First-principles data

crystal & symmetry & theory & remark & result \\
\hline
Ga2AlN2Sb & P3m1 & GGA-PBEsol & without LO-TO splitting & top optical phonon 693 cm⁻¹ \\
rhombohedral Li4P2Sr & R-3m & GGA-PBEsol & - & lattice constant a 4.250 Å; lattice constant c 23.25 Å; density 2.429 g/cm³; mean distance to the nearest neighbour 2.584 Å \\